r2SCAN+D3 predicts that (C2H5ON)(As4O6) (No. 2) (species: CO2, start: crystal) has a total releasable CO2 content by weight of 19.4 %.